DFT results

According to r2SCAN, the (100) facet of tetragonal ZnSiSb2 in I-42d has a surface energy σ of 0.6 J/m2. At the r2SCAN level, the (001) facet of orthorhombic LaSi2P6 in Cmc2_1 (remark: may be polar) shows a surface energy σ of 0.8 J/m2. At the r2SCAN level, the (11-1) facet of monoclinic ReNa2O3 in C2/m shows a surface energy σ of 1.0 J/m2. According to r2SCAN+U, the (110) facet of orthorhombic V2MnO5 in Cmcm has a surface energy σ of 0.8 J/m2. At the r2SCAN level, the (0001) facet of rhombohedral ZnBiO3 in R3 shows a surface energy σ of 0.6 J/m2. At the r2SCAN+rVV10 level, the (130) facet of orthorhombic Cd2HgSeS2 in Imm2 shows a surface energy σ of 0.5 J/m2. According to r2SCAN, the (001) facet of monoclinic TbSO3F in P2_1/m has a surface energy σ of 0.7 J/m2. At the r2SCAN level, the (211) facet of CsCl-type BiTh shows a surface energy σ of 0.7 J/m2. At the r2SCAN level, the (10-13) facet of hcp hafnium metal shows a surface energy σ of 2.1 J/m2. According to r2SCAN, the (001) facet of tetragonal Ti5Ba2O9 in P4/mmm has a surface energy σ of 1.2 J/m2. According to r2SCAN+U, the (11-1) surface of Ca3Ni4Mn(SO4)8 in C2/m has a surface energy σ of 0.6 J/m2. At the r2SCAN level, the (010) facet of orthorhombic CoFe2 in Cmcm shows a surface energy σ of 2.7 J/m2. At the r2SCAN level, the (112) facet of orthorhombic Pt3Pr2 in Cmce shows a surface energy σ of 1.2 J/m2. According to r2SCAN+rVV10, the (010) surface of patronite VS4 in C2/c has a surface energy σ of 0.2 J/m2. According to r2SCAN+rVV10, the (102) facet of tetragonal InAgCa2Te4 in I-42m has a surface energy σ of 0.4 J/m2. At the r2SCAN level, the (11-22) facet of hexagonal GaCo3Zr2 in P6_3/mmc shows a surface energy σ of 2.1 J/m2.